{"formula": "ZrCoAs2", "sg": "P4/nmm", "xc": "r²SCAN", "states at the Fermi level [per eV per atom]": 0.30}
{"formula": "iron cobalt antimonide (FeCoSb6)", "sg": "No. 12", "xc": "r²SCAN", "states at the Fermi level [per eV per atom]": 0.052}
{"formula": "Sn4PTe2Se", "sg": "P2/m", "xc": "r2SCAN+rVV10", "states at the Fermi level [per eV per atom]": 0.31}
{"formula": "Ba-Rh-Zn compound BaRhZn2", "sg": "No. 160", "xc": "r²SCAN", "states at the Fermi level [per eV per atom]": 0.46}